Simulation summary

formula	symmetry	system	functional	remark	vacuum work function [eV]
ZrFe4Si2	P42/mnm	(100) surface, 3.4 Å film	r²SCAN	doubtful	4.35
Ca<sub>3</sub>PdCu (010)	P2<sub>1</sub>/m	t<sub>film</sub> = 6.3 Å	GGA-PBEsol	-	2.74
CuAl<sub>3</sub> (11-20)	R-3m	t<sub>film</sub> = 7.0 Å	GGA-PBEsol	-	4.22
Ta<sub>4</sub>C<sub>2</sub>SbAs (11-20)	P-6m2	t<sub>film</sub> = 5.0 Å	HSE	-	4.32
Zr<sub>3</sub>AlN	-	(110) surface slab, ≈10 Å thick, Al → Ga substitution at the outermost Al sites	HISS	-	3.24
Nb8Rh	I4/mmm	(110) surface, 13.7 Å film	GGA-PBEsol	-	4.62
Ag<sub>5</sub>Cu<sub>4</sub> (010)	Fmmm	t<sub>film</sub> = 8.1 Å	r2SCAN+D4	-	4.29
YCu<sub>4</sub>As<sub>2</sub> (100)	P4<sub>2</sub>/mnm	t<sub>film</sub> = 11.0 Å	GGA-PBEsol	-	4.66
YRhPdIn (110)	F-43m	t<sub>film</sub> = 9.4 Å	r²SCAN	-	3.64
Ni2AgCuIn2	P3m1	(11-20) surface, 8.7 Å film	TM	-	4.42
Zr<sub>6</sub>In<sub>2</sub>N (111)	Fm-3m	t<sub>film</sub> = 15.4 Å	HSE	-	4.14
Y<sub>8</sub>Ag<sub>2</sub>Ga (100)	C2/m	t<sub>film</sub> = 8.4 Å	SCAN+rVV10	-	3.24
SrAg<sub>2</sub>Al<sub>2</sub> (100)	I4/mmm	t<sub>film</sub> = 8.7 Å	r2SCAN+SOC	-	3.53
MgLaNiAl	-	(110) surface slab, thickness: approx. 8 Å, indexing: ordered cell, substitution: Ga for outermost Al	HSE	-	4.02
In<sub>2</sub>SeS (100)	P2/m	t<sub>film</sub> = 18.5 Å	HSE	doubtful	5.42
Ni2AuIn4	R-3m	(10-11) surface, 7.2 Å film	HSE12s	-	4.01
PtTa<sub>2</sub>S<sub>4</sub>Se<sub>2</sub>	-	phosphorus substitutional on selenium in a sheet, substitution level 1/10	DFT-LDA	doubtful	5.51
AuCrTe<sub>2</sub> (10-10)	R-3m	t<sub>film</sub> = 3.4 Å	HSE	-	5.14
CaPdBi	-	(100) surface slab, film thickness ~11 Å, plane indexed on the ordered lattice	DFT-LDA	-	3.82
ZrNb<sub>2</sub>N (101)	P4/nmm	t<sub>film</sub> = 9.4 Å	r2SCAN+SOC	-	3.75
TiNbRu<sub>2</sub> (110)	P4/mmm	t<sub>film</sub> = 8.6 Å	GGA-PBEsol	-	4.54
TiW<sub>2</sub>NbO<sub>8</sub>	-	(010) surface slab, thickness: approx. 10 Å, indexing: ordered cell, substitution: Se for outermost O	r²SCAN	-	4.81
HfZrS<sub>2</sub>Te<sub>2</sub>	-	isolated sheet	HSEsol	-	5.08
Ti4Mo3	C2/m	(100) surface, 9.5 Å film	r²SCAN	-	3.64
CaMgLaAg (110)	P4mm	t<sub>film</sub> = 5.3 Å	mBEEF	-	3.04
Ba<sub>8</sub>AuIn<sub>2</sub> (110)	C2/m	t<sub>film</sub> = 11.2 Å	GGA-PBEsol	-	2.47
CaAg<sub>2</sub>Ga (10-10)	R-3m	t<sub>film</sub> = 5.2 Å	HSE	-	3.16
Ta2Nb2C3	-	(11-20) film, about 8 Å thick (on the ordered crystal's own axes), with W for the outermost Ta	GGA-PBEsol	-	4.08
La6GaSb2	-	(10-10) film, about 15 Å thick (on the ordered crystal's own axes), with Lu for the outermost La	HSE	-	3.02
HfTa<sub>5</sub>Mo<sub>4</sub> (110)	P4/mmm	t<sub>film</sub> = 9.1 Å	HSE12	-	4.71
Nb<sub>4</sub>Sn<sub>3</sub> (101)	I4/mmm	t<sub>film</sub> = 3.5 Å	HISS	-	3.68
Ir<sub>7</sub>Rh<sub>2</sub> (11-20)	P-31m	t<sub>film</sub> = 7.0 Å	HSE	-	5.17